Q: What does rVV10 give for WMo3O12 [Pm] (-0.75% uniaxial strain along [100])?
A: The volume is 12.9 Å³/atom.

Q: What does vdW-DF-cx give for CsCl-type RuAl?
A: The density of states within about 0.2 eV of the Fermi level is 0.799 states/eV per atom.

Task: estimate the PBE result for orthorhombic ZrSi [Pnma] (on the lattice of TiSi).
Answer: density of states within about 0.4 eV of the Fermi level 0.243 states/eV per atom

Q: What does WC give for tetragonal NbTiN2 [P4/mmm] (-2% biaxial strain in the (100) plane)?
A: The density of states within about 0.2 eV of the Fermi level is 0.429 states/eV per atom and the mean Fermi velocity is 8.142 10⁵ m/s.

Task: estimate the PBEsol result for Sc3InGa2N6 [Cm] (-1.5% biaxial strain in the (001) plane).
Answer: longest distance from Ga to its first shell of neighbours 2.253 Å and strain normal to the (001) plane 1.639 %

Q: What does WC give for tetragonal Ca2ZrSnO6 [P4/mmm] (remark: doubtful)?
A: The hole mass (harmonic mean over directions) is 1.415 m_e.

Task: estimate the PBE result for orthorhombic CeNO4 [Cmcm] (+3% uniaxial strain along [100]).
Answer: largest spin moment on one atom 0.566 μB, energy relative to the unstrained cell 2.027 meV/atom and uniaxial stress, positive in tension 1.425 GPa

Q: What does SevenNet-0 (machine-learned potential) give for cubic PbCaNbSnO6 [F-43m]?
A: The volume is 13.8 Å³/atom.